Calculated properties

- Ge, Bi at a substitutional site next to a lattice vacancy (BiGe–VGe), ground-state configuration in each charge state: HSE06 ΔE^f (q = 0, hydrostatic, ΔV/V_0 = -1.5%) -35 meV, ΔE^f (q = 0, hydrostatic, ΔV/V_0 = +1.5%) 16 meV, ΔE_f at -2% biaxial strain in the (001) plane, lowest-energy defect orientation, q = 0 -333 meV, ΔE_f at +2% biaxial strain in the (001) plane, lowest-energy defect orientation, q = 0 -90 meV, ΔE_form (+1% strain, uniaxial stress ∥ [110], q = 0, most stable orientation) -19 meV
- Si2N2O (No. 36), C at the N position next to N on the O site (CN–NO), charge -1, spin 1/2, about C1 symmetry, nucleus: Si with 3 N at 1.62 to 1.76 Å and 1 C at 1.82 Å, 1.82 Å from the atom with the most spin: DD-PBE0 on HSE06 geometries (remark: the isotropic part lacks core polarization) isotropic ²⁹Si hyperfine parameter A_iso 27.8 MHz, axial component b of the ²⁹Si hyperfine tensor (A∥ = a + 2b) 0.70 MHz
- amorphous GaF3, reaction Ga* + 3 F* + 2 NH3(g) → Ga vacancy + GaF3(NH3)2(g) at a top Ga atom (originally bonded to 5 F), 1.39 nm² cell: rev-vdW-DF2//r²SCAN+rVV10 (remark: not checked against measurements; one site of one small amorphous model) net reaction energy per atom removed 0.03 eV
- homogeneous gas-phase silylation step Ti(CH3)Cl3 + SiHCl3 → Ti(SiCl3)(CH3)Cl2 + HCl: PBE0-D3(BJ)//ωB97X-D3(BJ) (remark: not checked against measurements) enthalpy of activation at 298 K (singlet pathway, from separated reactants) 170.9 kJ/mol
- nitrogen vacancy with an added hydrogen atom near the interface of SiO2 deposited on the polar faces of GaN, 3.9 Å from the SiO2/Ga-face GaN(0001) interface (interface 1), on the GaN side: HISS (remark: one site in one model; not checked against measurements) binding energy of H relative to a free H atom (positive if bound), charge state +1 before and after binding 1.47 eV, binding energy of H relative to a free H atom (positive if bound), charge state 0 before and after binding 2.54 eV, hydrogen binding energy referenced to the isolated atom in the n-type limit (Fermi energy at the CBM of GaN, positive if favorable) 1.89 eV
- Si–O bond cleavage in Si(OSiH3)(OH)2-OSiH3 (a cluster model of SiO2) by OH⁻ in aqueous solution, 4 added explicit waters, c(etchant) = 1 mol/L, along the associative path: PBE0-D3(BJ)/SMD//B3LYP-D4 (remark: this method missed its lab check; the change with temperature is unreliable) log10(k_Eyring/s⁻¹) per bond at 80 °C with 1 mol/L etchant 2.1
- amorphous SiO2 with 4.1 OH per nm², surface O atom (bonded to Si, and to Al of the adsorbate; 0.4 Å below the adsorbate-free surface's top heavy atom) beside the adsorbed product of the step O-H* + (O)2AlMe* → (O)3Al* + CH4 (earlier: AlMe3 monomer binds at O-H and loses Me as CH4, then the grafted group loses Me as CH4 to another O-H), coverage 0.69 per nm²: r²SCAN ΔSCF on r²SCAN+rVV10 geometries (remark: its lab check passed, but had no case like this; one small patch, and a learned potential made the glass; the surface is metastable, as it has a lower form; the product may have lower forms) O 1s binding energy (referenced to the vacuum level of the adsorbate-free surface, calibrated to one measured line) 537.36 eV, O 1s binding energy shift relative to the substrate peak -0.85 eV, O 1s initial-state shift vs. the substrate line -1.04 eV, final-state term of ΔE_B(O 1s) relative to the substrate peak 0.19 eV
- InN(000-1)-(2×2)-In_ad, clean surface, reaction N2H4(g) → N2H3* + H* (dissociative adsorption; N2H3 goes to the In adatom and H to the N rest atom) at an adatom and the nearest rest atom (bare In and bare N), 1.30 nm² surface cell: HSE06-D3(BJ)//r²SCAN+rVV10 (remark: r2SCAN+rVV10 missed its lab check on barriers) E_a from the adsorbed state 0.34 eV, transition-state energy relative to the separated reactants -1.20 eV, reverse barrier height E_b,rev 1.42 eV
- 4H-SiC(0001) that is otherwise covered with H, reaction PH3(g) → PH2* + H* (dissociative adsorption) at two neighbouring top atoms (bare Si and bare Si), 0.98 nm² surface cell: RPBE//r²SCAN+rVV10 (remark: not checked against measurements; its electronic state is in doubt) reactant adsorption energy (negative if bound) -0.49 eV, reaction energy from separated reactants to product -2.55 eV
- hydroxylated alpha-Al2O3 (0001) surface with 15.3 bridging OH groups per square nanometre, reaction O-H* + Co(iPr-amd)2 → O-Co(iPr-amd)* + HiPr-amd (first ligand exchange; iPr-amd = N,N'-diisopropylacetamidinato), 1.37 nm² surface cell: HSE06-D3(BJ)//r²SCAN+rVV10 (remark: not checked against measurements) reaction energy with both reactants and products at infinite separation -0.24 eV, energy of reaction from isolated reactants to isolated products, at the best site identified -0.82 eV, reaction energy excluding product desorption (separated reactants to adsorbed products) -1.27 eV, E_des of the gaseous product 1.03 eV
- clean Ru(0001) surface, C atom (bonded to 3 H and N; one of 3 alike) of intact adsorbed AlH3(NMe3), 0.99 nm⁻² coverage: r²SCAN on r²SCAN+rVV10 geometries (remark: the hole is probably overscreened in this small cell; a charge-transfer final state, so the main line may lie higher) Bader charge on core-ionised C, counting the hole's positive charge -0.83 e, extra electrons in the adsorbate's Bader volumes with the core hole relative to the ground state (overestimate of charge transfer) 0.56
- zinc-blende GaAs (F-43m), Mg on Ga's site next to O on As's site, in its lowest form at each charge: HSE06 P_min (q = 0), lowest principal value of the elastic dipole tensor P_ij (P > 0 for expansion) -9.0 eV, second-largest principal component of the elastic dipole tensor for charge state 0 (positive if the defect expands the lattice) -6.6 eV, largest principal value of the elastic dipole tensor in charge state 0 (positive for lattice expansion) 1.7 eV
- reaction Ni(EtCp)2(g) + 1/3 Si3H8(g) → NiSi(s) + 2 cyclo[C(CHCH3)CHCHCHCH](g) + 7/3 H2(g): optB88-vdW//rev-vdW-DF2 (remark: this method missed its lab check, putting depositions too far uphill) E_elec(products) − E_elec(reactants) 0.28 eV, Δ_rG at 200 °C, p_i = 1 bar for every gas -1.90 eV, Δ_rG at 300 °C, p_i = 1 bar for every gas -2.28 eV, Δ_rG at 400 °C, p_i = 1 bar for every gas -2.66 eV
- ordered Hf0.5Zr0.5O2 (No. 7), Al at the Hf position next to N at the O position (AlHf–NO), polar o-phase, (001) planes stacked Hf/Zr/Hf/Zr, q = -1, spin state S = 1/2, O site with a first shell of 2 Hf + 1 Zr at d_avg = 2.11 Å, local symmetry ~C1: PBEsol on HSE06 geometries (remark: this charge is never the stable one) net unpaired spin on all aluminum atoms combined 0.00 electrons, net unpaired spin on all hafnium atoms combined 0.00 electrons, net unpaired spin on all nitrogen atoms combined 0.80 electrons, net unpaired spin on all oxygen atoms combined 0.21 electrons, net unpaired spin on all zirconium atoms combined 0.00 electrons
- amorphous In-Ga oxide (In:Ga = 1:2), O atom (bonded to 1 In and 2 Ga; 3.45 Å from the defect) at an O vacancy (charge 0; the missing O was bonded to 1 In and 2 Ga; nearest metals In at 1.6 Å, Ga at 1.7 Å, Ga at 2.4 Å, Ga at 3.2 Å and Ga at 3.7 Å): LAK on r²SCAN geometries (remark: such values missed their lab check; a learned potential made the glass) C_Q(¹⁷O) 5.01 MHz
- a 5-atom Au cluster on bare RuO2(110), lowest form found, unreacted with the surface: PBEsol (remark: the same calculation in r2SCAN+rVV10 missed its lab check; the slab's magnetism may be an artefact) binding energy per atom relative to isolated adatoms (positive = bound) 1.06 eV, E_detach (one atom to an isolated adatom) 1.40 eV, per-atom energy with the bulk metal as zero 0.80 eV, E_b/n relative to isolated gas-phase atoms (positive = bound) 2.94 eV, reaction energy for dissociation into adsorbed fragments of 3 and 2 atoms 0.93 eV
- a-In–Ga–Zn–O with cation ratio In:Ga:Zn = 1:3:2, O atom (bonded to 1 In and 2 Ga; 2.91 Å from the defect) at interstitial H (charge -1; as H on metal; nearest metals Zn at 1.8 Å, In at 2.0 Å, Zn at 2.0 Å, Ga at 3.1 Å and Zn at 3.6 Å): r2SCAN (remark: not checked against measurements; a learned potential made the glass; usually not the lowest form at this charge; includes a lasting rearrangement of the glass; without the cell's charged background, about 0.2 eV higher per unit of positive charge; with the core hole its sign may differ) initial-state O 1s core-level binding energy shift relative to the O average in the defect-free film -0.13 eV, initial-state chemical shift of the O 1s XPS binding energy from the same atom's defect-free value 0.04 eV
- gaseous HfF(NH3), name: amminefluorohafnium: binary-encounter-Bethe (BEB) theory on G0W0 levels//ωB97X-D3(BJ) (remark: not checked against measurements) total EI cross section (8 eV) 1.90 Å², total EI cross section (10 eV) 3.48 Å², total EI cross section (12 eV) 4.67 Å², total EI cross section (15 eV) 6.05 Å², total EI cross section (20 eV) 7.96 Å², total EI cross section (30 eV) 10.2 Å²
- bare rutile TiO2(110), recoil ejection of O from the surface, kick 50° from the outward normal at a random open azimuth to the O atom, which has 2 O-Ti bonds to the surface and is outermost, 1.15 nm² cell at 0 K: r2SCAN mean length of its O-Ti bonds to the surface before the kick 1.83 Å, net atomic charge from Bader analysis of the O atom about to be kicked -1.00 e, average net atomic charge (Bader) per Ti atom bonded to it before the recoil is applied 2.25 e
- hydroxylated monoclinic ZrO2(-111), with 2.3 terminal OH, 2.3 bridging OH and 2.3 H2O per nm², surface Zr atom (bonded to 6 O and H; 2.0 Å below the adsorbate-free surface's top heavy atom) beside the adsorbed product of the step O-H* + SiH3(NiPr2) → O-SiH3* + HNiPr2, coverage 0.75 per nm²: HSE06 ΔSCF on r²SCAN+rVV10 geometries (remark: its lab check passed, but had no case like this; the product may have lower forms; less sure for a transition metal in a compound) Zr 3d5/2 binding energy shift relative to the substrate peak 0.23 eV
- GeSe2 with an amorphous structure, one NH3 molecule, at one supercell's bottleneck, with a closest H–Se contact of 2.45 Å and its centre 2.56 Å from the nearest atom of the empty host: transition-state theory on r²SCAN+rVV10 (remark: not checked against measurements; a learned potential made the glass; a lower path may be missing; uncertain by an order of magnitude or more; a real film may be far more permeable) log₁₀[P/(mol m⁻¹ s⁻¹ Pa⁻¹)] (that cell, dilute gas, 200 °C) -18.0, log₁₀[P/(mol m⁻¹ s⁻¹ Pa⁻¹)] (that cell, dilute gas, 400 °C) -17.2
- metal-ferroelectric-metal stack of (111)-oriented Pca2_1 Hf0.5Zr0.5O2 and Ir(111) electrodes at zero bias, 6 cation planes thick, ordered alloy, fcc Ir strained to fit the film, abrupt single-domain model, polarization counted from cubic fluorite, with 1/2 N added for each outermost cation at its top interface, polarized toward the top interface: PBEsol with a finer k-mesh on r²SCAN+rVV10 geometries (remark: the same calculation in HSE06 missed its lab check) n-type SBH (polarization away from the interface) 1.85 eV, Φ_n (P pointing toward the interface) 1.99 eV, hole Schottky barrier height with polarization pointing away from the interface 2.17 eV, hole barrier height for polarization directed toward the interface 2.04 eV
- zinc-blende ZnS(110), with one H2S for each top Zn, a third of them split into SH and H, band of the S-H stretch of hydrogen-bonded SH2 bonded to Zn (the lower in wavenumber of 2 such; one mode per cell) at the reacting site after the step S-H* + MoO2Cl2 → S-MoO2Cl* + HCl, 1.2 nm² cell: PBEsol (remark: not checked against measurements; the product may have lower forms) infrared intensity per cell for polarization perpendicular to the surface 10 km/mol
- otherwise clean 2×1 surface of fully strained Si0.5Ge0.5(001) on Si, in-plane strain −2.0%, reaction SiH2Cl* → SiH2* + Cl* (decomposition of an adsorbed fragment; the group's Cl moves to a surface Si atom that is three or more bonds from its site, and its Si atom bonds to a surface Si atom that is two bonds from its site) at the two atoms of one dimer (Si-SiH2Cl and Si-Cl), 2.36 nm² surface cell: r²SCAN+rVV10 (remark: one random arrangement of the alloy; the reference surface relaxed to a lower form) ΔZPE‡ -0.02 eV
- elementary step CHCCHC* → CCHCC* + H* at the Al/Ru-terminated (110) surface of RuAl: r²SCAN+rVV10//rev-vdW-DF2 (remark: the same calculation in rev-vdW-DF2 missed its lab check; the slab's lower magnetic state isn't used) intrinsic activation energy of the surface step, from the adsorbed reactant 0.71 eV
- the reaction MoOCl3* → MoOCl2* + Cl* on Mo(110) precovered with 7.1 CH3 per nm², 1.12 nm² cell: r²SCAN+rVV10//rev-vdW-DF2 (remark: the same calculation in rev-vdW-DF2 missed its lab check on clean surfaces' barriers; the layer rearranges into a higher form than its reference, and a lower one may exist; the barrier may be too high, as the path starts above the reactants' lowest state; the saddle has no imaginary mode on a rigid slab; an earlier saddle may be higher) intrinsic activation energy of the surface step, from the adsorbed reactant 1.16 eV
- non-crystalline In-Ga oxide of metal composition In:Ga = 2:1, 108 O atoms, defect-free, melt-quenched sample 4: r2SCAN (remark: not checked against measurements; a learned potential made the glass) σ of the initial-state O 1s CLS over atoms 0.33 eV, most negative initial-state O 1s XPS chemical shift from the mean binding energy -0.67 eV, highest O 1s binding energy shift from the atoms' average in the initial-state approximation 0.60 eV
- SiH2IOCH3 + CH3OH → SiH2(OCH3)2 + HI (gas-phase protonolysis): transition-state theory with Eckart tunneling on CCSD(T)//ωB97X-D3(BJ) (remark: the same calculation in ωB97M-V missed its lab check on rates; its basis overbinds saddles with such heavy atoms, so the barrier is probably too low) log₁₀[k_∞(100 °C)/(cm³ molec⁻¹ s⁻¹)] -20.9, log₁₀[k_∞(200 °C)/(cm³ molec⁻¹ s⁻¹)] -19.6, log₁₀[k_∞(300 °C)/(cm³ molec⁻¹ s⁻¹)] -18.8, log₁₀[k_∞(400 °C)/(cm³ molec⁻¹ s⁻¹)] -18.2
- bare TiN(100), surface N atom (bonded to 5 Ti, and to Al of the adsorbate; 0.1 Å below the adsorbate-free surface's top heavy atom) beside the adsorbed product of the step AlMe2* → AlMe* + Me* (earlier: AlMe3 monomer dissociates at its bond to Me), coverage 0.86 per nm²: r²SCAN on r²SCAN+rVV10 geometries (remark: the program warned about the relaxation's electronic state; the product may have lower forms) Bader charge on N in the ground state -2.09 e, Bader charge on core-ionised N, counting the hole's positive charge -1.68 e
- clean Co(0001) surface, Cl atom (in Cl3Ti; bonded to Ti, and to Co of the surface; one of 3 alike) of the adsorbed product of the step TiCl4 → TiCl3* + Cl*, 1.19 nm⁻² coverage: RPBE ΔSCF on r²SCAN+rVV10 geometries (remark: not checked against measurements; the product may have lower forms) ΔBE(Cl 2p3/2) vs. Cl bonded to Ti in TiCl4(g) (adsorbate-free surface work function Φ added) -2.41 eV
- non-crystalline In-Zn oxide of metal composition In:Zn = 2:1, Zn atom (bonded to 4 O; to 5 O without the defect; 3.70 Å from the defect) at an O vacancy (charge 0; the missing O was bonded to 4 In; nearest metals In at 1.4 Å, In at 2.0 Å, In at 2.4 Å, In at 2.8 Å and Zn at 3.7 Å): LAK on r²SCAN geometries (remark: such values missed their lab check; a learned potential made the glass) C_Q (e²qQ/h) of ⁶⁷Zn 32.6 MHz
- the first intermediate in the aqueous cleavage of the Si-N bond of Si(OSiH3)2(NH2)-NHSiH3 (a cluster model of silicon oxynitride) by H3PO4 with H3O⁺, 3 further explicit waters, etchant at 1 mol/L, its parts already together, associative path; at this point: adduct: ωB97M-V/SMD//B3LYP-D4 WBI of the Si–N bond to the leaving group 0.73, intrinsic atomic orbital partial charge on the central silicon atom 1.81 e, IAO-derived partial atomic charge on the N being displaced -1.15 e